Simulation summary

1. ZrGe3Si2N8 [Pm]: DFT (PBEsol) calculated smallest valence-to-conduction band gap at the same k-point 2.288 eV